We ran LDA on SnSiC₄N₈ [P4̄3m] (remark: doubtful: it includes the strain energy of another functional's geometry) and found that its energy of mixing ΔE_mix (reference states: SiC₂N₄ and SnC₂N₄, both in space group Pn3̄m) is 0.291 meV per atom.